DFT results

1. SnSiO4 (space group No. 65): PBEsol Debye temperature ΘD from the average sound velocity 721.5 K
2. CaSr2As2 (space group No. 164): PBEsol Debye temperature ΘD from the average sound velocity 218.2 K
3. MgZn4Se5 (space group No. 160): PBEsol Debye temperature ΘD from the average sound velocity 261.2 K
4. YAuGa (space group No. 194): HSE06 Debye temperature ΘD from the average sound velocity 287.2 K
5. H4PbNCl3 (space group R3): PBEsol Debye temperature ΘD from the average sound velocity 180.6 K
6. V2Al (space group No. 139): PBEsol Debye temperature ΘD from the average sound velocity 597.9 K
7. Tl3In2Cl2Br3 (space group No. 8): PET-MAD-S 1.6 (machine-learned potential) Debye temperature ΘD from the average sound velocity 100.2 K
8. LaGaOSe2 (space group No. 57): HSE06 Debye temperature ΘD from the average sound velocity 298.7 K